Simulation summary

Q: What does rev-vdW-DF2 give for monolayer HfS2 supported by a polar CuInP2Se6 monolayer (√3×√3 on 1×1, 30° twist, polar layer lattice-matched by strain, its polarization P directed toward HfS2, contact at its Cu-side surface) (remark: not checked against measurements; rough, as the gap is nearly or fully closed; sensitive to the choice of valence shells)?
A: The interlayer binding energy Eb is 19.60 meV Å⁻² and the spacing of the atomic planes bounding the van der Waals gap is 3.090 angstrom.

Task: estimate the RPBE//rev-vdW-DF2 result for the reaction Rh(acac)(cod)* → Rh(cyclo[CH2CH2CHCHCH2CHCHCH])(acac)* + H* on Rh(111) precovered with 4.5 C2H5 per nm² (1.57 nm² cell, acac: acetylacetonate, cod: 1,5-cyclooctadiene) (remark: the reactant is unbound in this method, so this means little).
Answer: activation energy (Ea) relative to the adsorbed reactant state 1.44 eV

Task: estimate the r²SCAN with a full core hole result for an O atom (neighbours In at 2.04 Å (which has 5 O), In at 2.12 Å (6 O), In at 2.23 Å (6 O), Zn at 2.25 Å (5 O); 3.05 Å from the defect) at an O vacancy (charge +2; the missing O was bonded to 2 In, 1 Ga and 1 Zn; nearest metals In at 2.3 Å, Zn at 2.5 Å, Ga at 2.8 Å, In at 2.8 Å and Ga at 3.0 Å) in a-InGaZnO (In:Ga:Zn = 1:1:2) (remark: such values missed their lab check; a learned potential made the glass).
Answer: O K-edge NEXAFS onset shift referenced to the same atom without the defect -0.49 eV and E_centroid(with defect) − E_centroid(without defect) for the same atom's O K-edge absorption 0.07 eV

Task: estimate the hybrid DFT (HSE06) result for Si on Hf's site next to Y on Hf's site in monoclinic HfO2 (P21/c) (charge 0, spin 1/2, about C1 symmetry, nucleus: Y with 7 O at 2.14 to 2.77 Å, part of the defect, 4.58 Å from the atom with the most spin) (remark: a lower, rearranged state exists; the isotropic part lacks core polarization).
Answer: ⁸⁹Y HFC principal value (smallest in magnitude) -1.99 MHz, ⁸⁹Y principal hyperfine coupling constant (intermediate in magnitude) -2.04 MHz and largest-magnitude principal component of A(⁸⁹Y) -4.25 MHz

Q: What does hybrid DFT (HSE06) give for the S-Ge pair (S_Si–Ge_Si) in c-elemental silicon (total magnetization (μB): 1 for q = +1, 0 for q = 0)?
A: The (+/0) thermodynamic transition level above the valence band edge is 0.96 eV and the (+/0) thermodynamic transition level below the conduction band edge is 0.18 eV.

Q: What does ωB97X-D3(BJ) give for the transition state of the gas-phase protolysis Cu(acac)2 + (CH3)2NNH2 → Cu(CH3N(CH3)NH)(acac) + Hacac (doublet path; Hacac: acetylacetone (enol), acac: acetylacetonate)?
A: The imaginary frequency ν‡ (absolute value) is 489 cm^-1, the overall charge on the first reactant's atoms by Hirshfeld (stockholder) partitioning is -0.14 e and the sum of atomic spin populations over the first reactant is 0.65.

Q: What does DFT (PBEsol) give for randomly placed Ir atoms on Ti sites in TiSi2 (Fddd) (11.9 per 100 lattice sites, or 36% of the Ti sites) (remark: a cell changed shape, which a film might not allow)?
A: The theoretical density is 6.35 g/cm3 and the (V − V_perfect)/V_perfect at equal number of lattice sites (uncertainty ≥ 0.5 pp) is -1.6 %.

Task: estimate the PBEsol + harmonic transition-state theory on rescaled r²SCAN geometries and vibrations result for Br migration by the interstitial mechanism in IrSi (Pnma) (at rest Br takes a site of Si and pushes that atom out, in the fastest direction, along [010]) (remark: not checked against measurements; the lowest interstitial has a host atom off its site, which may take a high barrier to reach; the small cell strains the interstitial, raising its energy; the small cell strains the saddle, raising its energy; most of the impurity would be trapped at vacancies, so a measured diffusivity would be lower).
Answer: log₁₀[D(100 °C)/(m² s⁻¹)] -24.8, log₁₀[D(400 °C)/(m² s⁻¹)] -16.9, log₁₀[D(800 °C)/(m² s⁻¹)] -13.2, diffusion activation energy Q (from the slope of the Arrhenius plot at 400 °C) 1.32 eV and log₁₀[D₀/(m² s⁻¹)] at 400 °C -7.0

Q: What does r²SCAN+rVV10//rev-vdW-DF2 give for the reaction Ru(cymene)(chd)* + O* → Ru(cyclo[C(C(CH3)2)CHCHC(CH3)CHCH])(chd)* + OH* on Ru(0001) precovered with 5.0 O per nm² (1.59 nm² cell, chd: 1,3-cyclohexadiene, cymene: p-cymene) (remark: the same calculation in rev-vdW-DF2 missed its lab check on clean surfaces' barriers)?
A: The activation energy Ea (reference: reactants adsorbed separately) is 1.69 eV.

Task: estimate the hybrid DFT (HSE06) result for the H-Ca pair (H_i–Ca_Y) in cubic yttrium sesquioxide (ground-state structure at each charge state q) (remark: the supercell may bias an open shell's anisotropy; not checked against measurements).
Answer: minimum dE_f/dε over defect orientations for biaxial tensile strain in the (001) plane, q = +1, EF at the VBM -97 meV/%, max. slope of formation energy vs. (001) biaxial tensile strain across orientational variants of the defect, q = +1, EF = VBM 10 meV/%, lowest slope of formation energy vs. tensile strain among defect orientations, uniaxial stress along [110], charge +1, Fermi level at the valence band maximum -51 meV/% and upper limit over orientations of the formation energy vs. tensile strain slope, uniaxial stress along [110], charge +1, Fermi energy at the valence band edge 4 meV/%

Q: What does transition-state theory with Eckart tunneling on ωB97M-V//ωB97X-D3(BJ) give for the gas-phase ligand exchange Ti(CH3)2Cp2 + AlCl3 → Ti(CH3)Cp2Cl + Al(CH3)Cl2 (remark: not checked against measurements; overstated, as the saddle lies below the reactants)?
A: The log10 of the per-collision reaction probability at 100 °C in the high-pressure limit is 0.0, the log10 of the per-collision reaction probability at 200 °C in the high-pressure limit is -0.4, the log10 of the per-collision reaction probability at 300 °C in the high-pressure limit is -1.3 and the log10 of the per-collision reaction probability at 400 °C in the high-pressure limit is -2.1.

Q: What does r²SCAN-D4//ωB97X-D3(BJ) give for the gas-phase ion-pair formation e⁻ + MoO2H(iPr-amd) → MoO2(iPr-amd)⁺ + H⁻ + e⁻ (iPr-amd: N,N'-diisopropylacetamidinato) (remark: not checked against measurements)?
A: The thermodynamic threshold energy at 0 K is 8.68 eV.

Q: What does r²SCAN+rVV10//rev-vdW-DF2 give for solid Er(iPr-guan)3 (molecular crystal, space group P-1, 2 formula units per primitive cell) (remark: the same calculation in rev-vdW-DF2 missed its lab check on differences between like compounds)?
A: The molar sublimation enthalpy Δ_subH_m(298 K) is 155.9 kJ/mol.

Task: estimate the DFT (r2SCAN) result for an In atom (bonded to 7 O; to 6 O without the defect; 3.60 Å from the defect) at interstitial H (charge -1; as a hydroxyl; nearest metals In at 2.4 Å, Ga at 2.6 Å, In at 2.8 Å, Ga at 3.1 Å and Ga at 3.3 Å) in non-crystalline In-Ga oxide of metal composition In:Ga = 1:1 (remark: such values missed their lab check, which had only other elements; a learned potential made the glass; metals trap two of the electrons, and in HSE06 such forms are almost never as stable as charge +1).
Answer: indium-115 quadrupolar coupling C_Q 197 MHz and asymmetry parameter of the nuclear quadrupole interaction 0.34

Q: What does r²SCAN molecular dynamics give for one impact of a neutral 25 eV F atom on free monolayer of h-BN (incident along the normal, aimed at a point 0.1 Å from the highest B atom, on a line that passes 0.10 Å from B at the top and 1.38 Å from N at the top, slab at 0 K, depths below the host's highest atom, negative above it) (remark: one trajectory, not a mean)?
A: The depth coordinate of the projectile at time 49.4 fs is -1.39 angstrom, the depth coordinate of the projectile at time 73 fs is -1.78 angstrom and the depth coordinate of the projectile at time 96.9 fs is -2.09 angstrom.

Task: estimate the hybrid DFT (HSE06) result for a •N≡Ga3 dangling bond with an added F, near the interface of Al2O3 on GaN(0001) (1.2 Å inside GaN from interface 2, Al2O3/GaN on the (000-1) N face) (remark: one site in one model; shallow levels aren't counted; a lower structure may be missing; the passivant doesn't stay bonded at the defect; the defect moves or rebonds away from this site; its depth differs with its charge).
Answer: equilibrium trap charge state with the Fermi level at Ev of GaN 0.00 e and equilibrium charge state with EF at the conduction band edge of GaN -2 e

Task: estimate the LAK on r²SCAN geometries result for an O atom (bonded to 1 In, 1 Ga and 1 Zn; 2.86 Å from the defect) at an O vacancy with one H 2.4 Å away (charge -1; as H on metal; the missing O was bonded to 3 In and 1 Ga; the metals nearest to the vacant site are Ga at 1.4 Å, In at 1.9 Å, In at 2.1 Å, In at 2.5 Å and Ga at 3.4 Å) in a-InGaZnO4 (remark: such values missed their lab check; a learned potential made the glass; it may ionize in a larger cell; metals trap two of the electrons, and in HSE06 such forms are almost never as stable as charge +1).
Answer: ¹⁷O quadrupole coupling constant (C_Q) 4.94 MHz

Task: estimate the binary-encounter-Bethe (BEB) theory on G0W0 levels//ωB97X-D3(BJ) result for gaseous H2NCH2CH2NH2 (name: ethylenediamine) (remark: not checked against measurements).
Answer: total EI cross section (70 eV) 11.4 Å², total EI cross section (100 eV) 11.2 Å², total EI cross section (200 eV) 8.93 Å², total EI cross section (500 eV) 5.26 Å² and total EI cross section (1000 eV) 3.19 Å²

Task: estimate the rev-vdW-DF2 result for an ordered monolayer of the amine C6H7N (R-NH2 → RNH2*, R = phenyl) on unfunctionalized ZrN(100) (4.77 × 10¹⁴ molecules/cm², 2 per cell) (remark: not checked against measurements).
Answer: grafting energy per molecule from the vapour onto the ungrafted surface (favourable when negative) -1.05 eV, ΔE_rxn per unit area (vs uncoated surface + gas, negative if exothermic) -5.0 eV/nm² and WF of the uncoated surface 2.73 eV

Q: What does transition-state theory with Eckart tunneling on ωB97M-V//ωB97X-D3(BJ) give for W(CO)5 + HF → WHF(CO)5 (gas phase, oxidative addition) (remark: this method missed its lab check on rates; may be far slower at low pressure)?
A: The log10 of the per-collision reaction probability at 100 °C in the high-pressure limit is -10.5, the log10 of the per-collision reaction probability at 200 °C in the high-pressure limit is -9.0, the log10 of the per-collision reaction probability at 300 °C in the high-pressure limit is -8.0 and the log10 of the per-collision reaction probability at 400 °C in the high-pressure limit is -7.3.

Q: What does binary-encounter-Bethe (BEB) theory on G0W0 levels//ωB97X-D3(BJ) give for gaseous Te(NHMe)(NEtMe) (name: (ethylmethylamido)(methylamido)tellurium) (remark: not checked against measurements)?
A: The total EI cross section (8 eV) is 0.0451 Å², the total EI cross section (10 eV) is 1.08 Å², the total EI cross section (12 eV) is 2.39 Å², the total EI cross section (15 eV) is 4.88 Å², the total EI cross section (20 eV) is 9.92 Å² and the total EI cross section (30 eV) is 16.9 Å².

Task: estimate the DFT (r2SCAN) result for the Hf-Ge pair (Hf_Si–Ge_Si) in beta-trisilicon tetranitride (M_tot = 1 μ_B at q = -1, M_tot = 0 μ_B at q = -2, metastable state at q = -2) (remark: one charge is never the lowest (negative U); from an extrapolated curve; such barriers missed their lab check, and real ones can be far lower).
Answer: classical barrier for hole capture at charge state -2 (configuration-coordinate diagram) 1.73 eV

Q: What does rev-vdW-DF2 give for the reaction RhCl2* → RhCl* + Cl* on Al/Rh-terminated RhAl(110) precovered with 5.9 AlCl per nm² (1.01 nm² cell) (remark: this method puts whole depositions too far uphill; the layer rearranges into a higher form than its reference, and a lower one may exist; an adsorbed state may be short-lived)?
A: The reaction energy at infinite separation of the adsorbed species is -2.64 eV.

Q: What does DFT (r2SCAN) give for an O atom (bonded to 3 Ga; 2.77 Å from the defect) at an O vacancy holding two H (charge +2; as one H on metal and a hydroxyl; the missing O was bonded to 2 Ga and 1 Zn; nearest metals Ga at 1.9 Å, Ga at 1.9 Å, Ga at 3.5 Å, Zn at 3.8 Å and Ga at 3.8 Å) in non-crystalline Ga-Zn oxide of metal composition Ga:Zn = 1:1 (remark: not checked against measurements; a learned potential made the glass; includes a lasting rearrangement of the glass; without the cell's charged background, about 0.2 eV higher per unit of positive charge; with the core hole its sign may differ)?
A: The initial-state O 1s core-level binding energy shift relative to the O average in the defect-free film is 0.22 eV and the change in the atom's initial-state O 1s binding energy on introducing the defect is 0.17 eV.

Task: estimate the rev-vdW-DF2//r²SCAN+rVV10 result for the etch step (*Ge)(*Si)(*SiF)GeF + F2(g) → (*Ge)(*Si)GeF2 + *SiF2 (F2 breaking the Ge-Si dimer bond) on (2×1)-reconstructed Si0.5Ge0.5(100) surface with each dimer atom terminated by one fluorine atom (at the Ge initially bonded to F (1.75 Å), Si (2.40 Å), Si (2.47 Å) and Ge (2.44 Å), breaking its 2.47 Å bond, 1.22 nm² cell) (remark: not checked against measurements; one random arrangement of the alloy).
Answer: ΔE (separated reactants → product) -7.26 eV

Q: What does r²SCAN+rVV10//rev-vdW-DF2 give for the reaction SiH3CH3* → SiH2CH3* + H* on Si-terminated tetragonal WSi2(112) precovered with 4.8 CH3 per nm² (A = 1.24 nm²) (remark: the same calculation in rev-vdW-DF2 missed its lab check on clean surfaces' barriers; the surface itself rearranges; the layer rearranges into a higher form than its reference, and a lower one may exist; the barrier may be too low, as DFT didn't follow the whole path; DFT didn't follow the whole path; it binds differently on the clean surface)?
A: The ETS(covered) − ETS(clean), both relative to the gas phase is 0.52 eV.

Q: What does hybrid DFT (HSE06) give for Cl on Se's site next to In on Zn's site in zinc-blende ZnSe (F-43m) (in its lowest form at each charge) (remark: not checked against measurements)?
A: The relaxation volume in charge state 0 is 12.5 Å³, the minimum dE_f/dε over defect orientations for biaxial tensile strain in the (001) plane, charge state 0 is -78 meV/%, the maximum dE_f/dε over defect orientations for biaxial tensile strain in the (001) plane, charge state 0 is 32 meV/%, the lowest slope of formation energy vs. tensile strain among defect orientations, uniaxial stress along [110], charge 0 is -45 meV/% and the dE_f/dε for uniaxial stress ∥ [110] (ε > 0 in tension, q = 0, max. over orientations) is 51 meV/%.

Task: estimate the binary-encounter-Bethe (BEB) theory on G0W0 levels//ωB97X-D3(BJ) result for gaseous Se(iPr)Cl (name: chloro(isopropyl)selenium) (remark: not checked against measurements).
Answer: total EI cross section (70 eV) 16.7 Å², total EI cross section (100 eV) 15.9 Å², total EI cross section (200 eV) 12.2 Å², total EI cross section (500 eV) 6.95 Å² and total EI cross section (1000 eV) 4.16 Å²

Task: estimate the hybrid DFT (HSE06) result for the C-B pair (C_N–B_Si) in sinoite (disilicon dinitride oxide) (charge -1, spin 1/2, about C1 symmetry, nucleus: O with 1 B at 1.49 Å and 1 Si at 1.59 Å, 2.56 Å from the atom with the most spin).
Answer: ¹⁷O HFC principal value Aii (lowest in magnitude) -9.77 MHz, ¹⁷O principal hyperfine coupling constant (middle by magnitude) -9.86 MHz, ¹⁷O principal hyperfine coupling constant (largest in magnitude) -23.5 MHz and core correction A1c to the ¹⁷O Fermi-contact hyperfine coupling 3.41 MHz

Q: What does RPBE//rev-vdW-DF2 give for the reaction W((CH3)3CN)2(N(CH3)2)2(g) + 2 (CH3)2NNH2(g) → W(s) + 4 HN(CH3)2(g) + 3 CH3NCH2(g) + CH3CN(g) (remark: this method missed its lab check, putting depositions too far uphill)?
A: The ΔE_elec of reaction is 1.78 eV, the reaction Gibbs energy at 200 °C with all gaseous species at partial pressures of 1 bar is -2.57 eV, the reaction Gibbs energy at 300 °C with all gaseous species at partial pressures of 1 bar is -3.40 eV and the reaction Gibbs energy at 400 °C with all gaseous species at partial pressures of 1 bar is -4.21 eV.

Q: What does PBEsol at r²SCAN's lattice give for the H-Be pair (H_i–Be_C) in carbon (C) (Fd-3m) (q = 0, point group Cs) (remark: may depend on the cell's size and k-points)?
A: The H–C bond length at the defect is 1.139 angstrom and the Be–H bond length at the defect is 1.244 angstrom.

Q: What does hybrid DFT (HSE06) give for a Bi-for-Zn substitution (Bi_Zn) in zincblende zinc monosulfide (F-43m)?
A: The closest bismuth–sulfur distance, charge state +1 is 2.63 angstrom, the off-center displacement of Bi (charge state +1) is 0.12 angstrom, the closest bismuth–sulfur distance, charge state 0 is 2.62 angstrom, the off-center displacement of Bi (charge state 0) is 0.73 angstrom, the closest bismuth–sulfur distance, charge state -1 is 2.66 angstrom and the off-center displacement of Bi (charge state -1) is 0.92 angstrom.